LaRbO2 [R-3m] | r²SCAN shifted to the HSE06 gap | direct absorption edge (α = 1 μm⁻¹): 4.92 eV | theoretical onset–gap separation (E_onset − E_gap): 0.06 eV | direct absorption edge (α = 10 μm⁻¹): 5.53 eV | coefficient of direct absorption for 589 nm light: 0.00 per μm | theoretical maximum power conversion efficiency of a 0.5 μm thick solar cell from direct absorption: 0.0 %
C4H8Li2N8O10 [P-1] | r²SCAN+rVV10 shifted to the HSE06 gap | direct absorption edge (α = 1 μm⁻¹): 4.01 eV | theoretical onset–gap separation (E_onset − E_gap): 0.29 eV | direct absorption edge (α = 10 μm⁻¹): 4.01 eV | coefficient of direct absorption for 589 nm light: 0.00 per μm | theoretical maximum power conversion efficiency of a 0.5 μm thick solar cell from direct absorption: 0.0 %
ReWScO8 [P3m1] | r²SCAN+rVV10 shifted to the HSE06 gap | direct absorption edge (α = 1 μm⁻¹): 4.81 eV | theoretical onset–gap separation (E_onset − E_gap): 0.10 eV | direct absorption edge (α = 10 μm⁻¹): 5.41 eV | coefficient of direct absorption for 589 nm light: 0.00 per μm | theoretical maximum power conversion efficiency of a 0.5 μm thick solar cell from direct absorption: 0.0 %
C7H13NO8 [P21] | r²SCAN+rVV10 shifted to the HSE06 gap | direct absorption edge (α = 1 μm⁻¹): 6.32 eV | theoretical onset–gap separation (E_onset − E_gap): 0.18 eV | direct absorption edge (α = 10 μm⁻¹): 6.36 eV | coefficient of direct absorption for 589 nm light: 0.00 per μm | theoretical maximum power conversion efficiency of a 0.5 μm thick solar cell from direct absorption: 0.0 %
Cs2CdSnO4 [I-4] | r²SCAN shifted to the HSE06 gap | direct absorption edge (α = 1 μm⁻¹): 3.43 eV | theoretical onset–gap separation (E_onset − E_gap): 0.04 eV | direct absorption edge (α = 10 μm⁻¹): 4.10 eV | coefficient of direct absorption for 589 nm light: 0.00 per μm | theoretical maximum power conversion efficiency of a 0.5 μm thick solar cell from direct absorption: 1.5 %
ZnLiRbO2 [I-4m2] | r²SCAN shifted to the HSE06 gap | direct absorption edge (α = 1 μm⁻¹): 4.06 eV | theoretical onset–gap separation (E_onset − E_gap): 0.13 eV | direct absorption edge (α = 10 μm⁻¹): 4.83 eV | coefficient of direct absorption for 589 nm light: 0.00 per μm | theoretical maximum power conversion efficiency of a 0.5 μm thick solar cell from direct absorption: 0.0 %
C5H22B11NSn [P-1] | r²SCAN+rVV10 shifted to the HSE06 gap | direct absorption edge (α = 1 μm⁻¹): 4.58 eV | theoretical onset–gap separation (E_onset − E_gap): 0.06 eV | direct absorption edge (α = 10 μm⁻¹): 4.71 eV | coefficient of direct absorption for 589 nm light: 0.00 per μm | theoretical maximum power conversion efficiency of a 0.5 μm thick solar cell from direct absorption: 0.0 %
Pb2KIO6 [P21/c] | r²SCAN shifted to the HSE06 gap | direct absorption edge (α = 1 μm⁻¹): 4.42 eV | theoretical onset–gap separation (E_onset − E_gap): 0.16 eV | direct absorption edge (α = 10 μm⁻¹): 4.46 eV | coefficient of direct absorption for 589 nm light: 0.00 per μm | theoretical maximum power conversion efficiency of a 0.5 μm thick solar cell from direct absorption: 0.0 %
PdNaIO6 [P312] | r²SCAN shifted to the HSE06 gap | direct absorption edge (α = 1 μm⁻¹): 3.49 eV | theoretical onset–gap separation (E_onset − E_gap): 0.15 eV | direct absorption edge (α = 10 μm⁻¹): 3.64 eV | coefficient of direct absorption for 589 nm light: 0.00 per μm | theoretical maximum power conversion efficiency of a 0.5 μm thick solar cell from direct absorption: 1.3 %
TaBr2F2 [Immm] | r²SCAN+rVV10 shifted to the HSE06 gap | direct absorption edge (α = 1 μm⁻¹): 3.78 eV | theoretical onset–gap separation (E_onset − E_gap): 0.73 eV | direct absorption edge (α = 10 μm⁻¹): 3.94 eV | coefficient of direct absorption for 589 nm light: 0.00 per μm | theoretical maximum power conversion efficiency of a 0.5 μm thick solar cell from direct absorption: 0.8 %
Sc(NO3)3 [P21/c] | r²SCAN+rVV10 shifted to the HSE06 gap | direct absorption edge (α = 1 μm⁻¹): 5.27 eV | theoretical onset–gap separation (E_onset − E_gap): 0.13 eV | direct absorption edge (α = 10 μm⁻¹): 5.80 eV | coefficient of direct absorption for 589 nm light: 0.00 per μm | theoretical maximum power conversion efficiency of a 0.5 μm thick solar cell from direct absorption: 0.0 %
CrZnMg30O32 [P4/mmm] | r²SCAN+U shifted to the HSE06 gap | direct absorption edge (α = 1 μm⁻¹): 4.22 eV | theoretical onset–gap separation (E_onset − E_gap): 1.47 eV | direct absorption edge (α = 10 μm⁻¹): 6.91 eV | coefficient of direct absorption for 589 nm light: 0.00 per μm | theoretical maximum power conversion efficiency of a 0.5 μm thick solar cell from direct absorption: 0.8 %
Na2KPO2S2 [C2] | r²SCAN shifted to the HSE06 gap | direct absorption edge (α = 1 μm⁻¹): 5.24 eV | theoretical onset–gap separation (E_onset − E_gap): 0.61 eV | direct absorption edge (α = 10 μm⁻¹): 6.00 eV | coefficient of direct absorption for 589 nm light: 0.00 per μm | theoretical maximum power conversion efficiency of a 0.5 μm thick solar cell from direct absorption: 0.0 %
NaRbGeF6 [P312] | r²SCAN shifted to the HSE06 gap | direct absorption edge (α = 1 μm⁻¹): 9.03 eV | theoretical onset–gap separation (E_onset − E_gap): 0.54 eV | direct absorption edge (α = 10 μm⁻¹): 9.37 eV | coefficient of direct absorption for 589 nm light: 0.00 per μm | theoretical maximum power conversion efficiency of a 0.5 μm thick solar cell from direct absorption: 0.0 %
RaPdO3 [P63/mmc] | r²SCAN shifted to the HSE06 gap | direct absorption edge (α = 1 μm⁻¹): 3.78 eV | theoretical onset–gap separation (E_onset − E_gap): 0.73 eV | direct absorption edge (α = 10 μm⁻¹): 3.99 eV | coefficient of direct absorption for 589 nm light: 0.00 per μm | theoretical maximum power conversion efficiency of a 0.5 μm thick solar cell from direct absorption: 0.6 %
KFr3F4 [Cmmm] | r²SCAN shifted to the HSE06 gap | direct absorption edge (α = 1 μm⁻¹): 6.61 eV | theoretical onset–gap separation (E_onset − E_gap): 0.46 eV | direct absorption edge (α = 10 μm⁻¹): 7.81 eV | coefficient of direct absorption for 589 nm light: 0.00 per μm | theoretical maximum power conversion efficiency of a 0.5 μm thick solar cell from direct absorption: 0.0 %
Y4GaSbS9 [Aea2] | r²SCAN shifted to the HSE06 gap | direct absorption edge (α = 1 μm⁻¹): 3.21 eV | theoretical onset–gap separation (E_onset − E_gap): 0.05 eV | direct absorption edge (α = 10 μm⁻¹): 3.40 eV | coefficient of direct absorption for 589 nm light: 0.00 per μm | theoretical maximum power conversion efficiency of a 0.5 μm thick solar cell from direct absorption: 2.7 %
GaCuI2Br2 [C2] | r²SCAN+rVV10 shifted to the HSE06 gap | direct absorption edge (α = 1 μm⁻¹): 3.22 eV | theoretical onset–gap separation (E_onset − E_gap): 0.11 eV | direct absorption edge (α = 10 μm⁻¹): 3.51 eV | coefficient of direct absorption for 589 nm light: 0.00 per μm | theoretical maximum power conversion efficiency of a 0.5 μm thick solar cell from direct absorption: 2.7 %
NpH2P2O6 [C2/m] | r²SCAN+rVV10 shifted to the HSE06 gap | direct absorption edge (α = 1 μm⁻¹): 4.00 eV | theoretical onset–gap separation (E_onset − E_gap): 0.07 eV | direct absorption edge (α = 10 μm⁻¹): 5.93 eV | coefficient of direct absorption for 589 nm light: 0.00 per μm | theoretical maximum power conversion efficiency of a 0.5 μm thick solar cell from direct absorption: 0.0 %
Mn2SnF8 [C2/m] | r²SCAN+U shifted to the HSE06 gap | direct absorption edge (α = 1 μm⁻¹): 4.61 eV | theoretical onset–gap separation (E_onset − E_gap): 0.61 eV | direct absorption edge (α = 10 μm⁻¹): 5.78 eV | coefficient of direct absorption for 589 nm light: 0.00 per μm | theoretical maximum power conversion efficiency of a 0.5 μm thick solar cell from direct absorption: 0.0 %
Tl3Al7S12 [P21] | r²SCAN shifted to the HSE06 gap | direct absorption edge (α = 1 μm⁻¹): 3.79 eV | theoretical onset–gap separation (E_onset − E_gap): 0.28 eV | direct absorption edge (α = 10 μm⁻¹): 4.07 eV | coefficient of direct absorption for 589 nm light: 0.00 per μm | theoretical maximum power conversion efficiency of a 0.5 μm thick solar cell from direct absorption: 0.3 %
CuHo2B4O10 [P21/c] | r²SCAN shifted to the HSE06 gap (remark: 4f levels left out) | direct absorption edge (α = 1 μm⁻¹): 3.95 eV | theoretical onset–gap separation (E_onset − E_gap): 0.12 eV | direct absorption edge (α = 10 μm⁻¹): 5.01 eV | coefficient of direct absorption for 589 nm light: 0.00 per μm | theoretical maximum power conversion efficiency of a 0.5 μm thick solar cell from direct absorption: 0.0 %
MnBC5O5Cl2 [Fdd2] | r²SCAN+U+rVV10 shifted to the HSE06 gap | direct absorption edge (α = 1 μm⁻¹): 5.03 eV | theoretical onset–gap separation (E_onset − E_gap): 0.06 eV | direct absorption edge (α = 10 μm⁻¹): 5.11 eV | coefficient of direct absorption for 589 nm light: 0.00 per μm | theoretical maximum power conversion efficiency of a 0.5 μm thick solar cell from direct absorption: 0.0 %
ScLi3F6 [P-3c1] | r²SCAN shifted to the HSE06 gap | direct absorption edge (α = 1 μm⁻¹): 9.50 eV | theoretical onset–gap separation (E_onset − E_gap): 0.15 eV | direct absorption edge (α = 10 μm⁻¹): 9.61 eV | coefficient of direct absorption for 589 nm light: 0.00 per μm | theoretical maximum power conversion efficiency of a 0.5 μm thick solar cell from direct absorption: 0.0 %
Gd2O3 [R-3c] | r²SCAN shifted to the HSE06 gap | direct absorption edge (α = 1 μm⁻¹): 5.83 eV | theoretical onset–gap separation (E_onset − E_gap): 0.28 eV | direct absorption edge (α = 10 μm⁻¹): 6.02 eV | coefficient of direct absorption for 589 nm light: 0.00 per μm | theoretical maximum power conversion efficiency of a 0.5 μm thick solar cell from direct absorption: 0.0 %
YInCl4 [C2/c] | r²SCAN+rVV10 shifted to the HSE06 gap | direct absorption edge (α = 1 μm⁻¹): 4.22 eV | theoretical onset–gap separation (E_onset − E_gap): 0.10 eV | direct absorption edge (α = 10 μm⁻¹): 4.39 eV | coefficient of direct absorption for 589 nm light: 0.00 per μm | theoretical maximum power conversion efficiency of a 0.5 μm thick solar cell from direct absorption: 0.0 %
Sr2CrSbO6 [P21/c] | r²SCAN+U shifted to the HSE06 gap | direct absorption edge (α = 1 μm⁻¹): 3.91 eV | theoretical onset–gap separation (E_onset − E_gap): 0.49 eV | direct absorption edge (α = 10 μm⁻¹): 5.46 eV | coefficient of direct absorption for 589 nm light: 0.00 per μm | theoretical maximum power conversion efficiency of a 0.5 μm thick solar cell from direct absorption: 0.4 %
BiYO2S [P3m1] | r²SCAN shifted to the HSE06 gap | direct absorption edge (α = 1 μm⁻¹): 3.79 eV | theoretical onset–gap separation (E_onset − E_gap): 0.47 eV | direct absorption edge (α = 10 μm⁻¹): 3.85 eV | coefficient of direct absorption for 589 nm light: 0.00 per μm | theoretical maximum power conversion efficiency of a 0.5 μm thick solar cell from direct absorption: 0.3 %
C5H6N10O [P-1] | r²SCAN+rVV10 shifted to the HSE06 gap | direct absorption edge (α = 1 μm⁻¹): 3.26 eV | theoretical onset–gap separation (E_onset − E_gap): 0.01 eV | direct absorption edge (α = 10 μm⁻¹): 3.34 eV | coefficient of direct absorption for 589 nm light: 0.00 per μm | theoretical maximum power conversion efficiency of a 0.5 μm thick solar cell from direct absorption: 2.1 %
C10H9N3O4 [P-1] | r²SCAN+rVV10 shifted to the HSE06 gap | direct absorption edge (α = 1 μm⁻¹): 3.14 eV | theoretical onset–gap separation (E_onset − E_gap): 0.02 eV | direct absorption edge (α = 10 μm⁻¹): 3.14 eV | coefficient of direct absorption for 589 nm light: 0.00 per μm | theoretical maximum power conversion efficiency of a 0.5 μm thick solar cell from direct absorption: 3.1 %
CdAg2Na2Cl6 [C2/m] | r²SCAN shifted to the HSE06 gap | direct absorption edge (α = 1 μm⁻¹): 4.40 eV | theoretical onset–gap separation (E_onset − E_gap): 0.62 eV | direct absorption edge (α = 10 μm⁻¹): 5.12 eV | coefficient of direct absorption for 589 nm light: 0.00 per μm | theoretical maximum power conversion efficiency of a 0.5 μm thick solar cell from direct absorption: 0.0 %
C12H8ClNO5S [P-1] | r²SCAN+rVV10 shifted to the HSE06 gap | direct absorption edge (α = 1 μm⁻¹): 3.31 eV | theoretical onset–gap separation (E_onset − E_gap): 0.08 eV | direct absorption edge (α = 10 μm⁻¹): 4.37 eV | coefficient of direct absorption for 589 nm light: 0.00 per μm | theoretical maximum power conversion efficiency of a 0.5 μm thick solar cell from direct absorption: 1.7 %